Simulation summary

Crystal & Symmetry & Method & Computed VBM–CBM gap [eV] \\
\hline
CeCl2F2 & No. 139 & r2SCAN+rVV10 & 1.49 \\